Calculations on trigonal VHf4TaC3 (P3m1, No. 156) with DFT (PBEsol) yield a mean atomic volume of 14.6 Å³/atom.
Calculations on tetragonal AuRhSr2N (P4/mmm, No. 123) with r2SCAN+SOC yield a density of electronic states g(E) within roughly 0.2 eV on either side of the Fermi level of 0.404 states/eV per atom.
Calculations on trigonal Sn3ZrS3Se5 (P3m1, No. 156) with HSE03 yield a calculated direct band gap of 1.448 eV.
Calculations on rhombohedral Al5Ti (R-3c, No. 167) with r2SCAN meta-GGA yield an intrinsic resistivity at 300 K of 38.1 μΩ cm.
Calculations on CaAuLi (Imm2) (at 6 GPa) with r2SCAN meta-GGA yield a density of electronic states g(E) within roughly 0.2 eV on either side of the Fermi level of 0.442 states/eV per atom.
With RS-DDH, we obtain for tetragonal Al4GaN5 (I-4, No. 82) (under 10 GPa pressure) a calculated band gap of 5.09 eV.
With DFT-LDA, we obtain for HfSn2PtS8 (C2/m) (remark: doubtful: it includes the strain energy of another functional's geometry) a formation energy per atom of -0.75 eV per atom.
Calculations on BeZnS2 (P-4m2) (-3% biaxial strain in the (001) plane) with WC yield a mean atomic volume of 16.1 Å³/atom.